{"formula": "amorphous GeSe network", "case": "reaction Ge-Ge + H2 → Ge-H + H-Ge of one molecule with one Ge-Ge bond, reactants, molecule in place by a typical 2.55 Å Ge–Ge bond, attacked Ge bonded to 2 Se and 2 Ge, the Ge that leaves bonded to 3 Se and 1 Ge at 105°, 115° and 132° to the bond", "xc": "r2SCAN+rVV10", "remark": "a learned potential made the glass", "d(Ge_attacked–Ge_leaving) [Å]": 2.56, "d(Ge–H) between the attacked atom and the attacking atom from the molecule [Å]": 2.74, "distance between the molecule's attacking and transferred hydrogen atoms [Å]": 0.75, "d(Ge_leaving–H_transferred) [Å]": 2.93}